- GeSi2O6 in No. 5: HSE06@PBE computed min. direct gap 6.666 eV
- palladium thiophosphate in No. 164, -1.5% uniaxial strain parallel to [1-100]: HSE06@PBE computed min. direct gap 2.712 eV
- NaLiBa2Bi2 in P-62m: PBE+D3(BJ) computed min. direct gap 0.525 eV
- Al2PAs in P3m1, +3.6% shear strain between [0001] and [1-100]: GLLB-SC computed min. direct gap 3.207 eV
- AuAlSe2 in No. 31, [100] axis strained by +2.4%, remaining dimensions unchanged: PBE0@PBE computed min. direct gap 1.787 eV
- anatase titanium dioxide, at 12 GPa: HSE06 computed min. direct gap 4.003 eV; vs measured: TiO2 (anatase, I41/amd) at ambient pressure: smallest direct gap 3.5 eV
- Si3As4 in P-43m: WC computed min. direct gap 0.458 eV
- ordered PbS0.5Te0.5 in No. 166, biaxial ε_∥ = +0.5%, (11-20) plane: optB88-vdW computed min. direct gap 0.751 eV
- ordered Sc0.5In0.5N in No. 166: GW (G0W0@PBE) computed min. direct gap 3.033 eV
- Cs3RbPt2Cl12 in P-4m2: HSE06 computed min. direct gap 3.425 eV
- ordered W0.25Mo0.75Se2 in No. 25, +1.5% uniaxial strain parallel to [100]: rev-vdW-DF2 computed min. direct gap 1.129 eV
- K6ZnS4 in No. 186, at the lattice parameters of K6ZnSe4: PBE computed min. direct gap 1.777 eV
- BaCO3 in R3m: r2SCAN computed min. direct gap 5.295 eV
- LiOH in P4/nmm, -1.5% uniaxial strain along [100]: GW (G0W0@PBE) computed min. direct gap 7.511 eV
- ordered BaZr0.5Ti0.5O3 in No. 123, -3% uniaxial strain parallel to [110]: HSEsol computed min. direct gap 3.788 eV
- zinc-blende ZnS in F-43m: HSE06@PBE computed min. direct gap 3.390 eV; vs measured: band gap 3.7 eV (sphalerite, 0 K)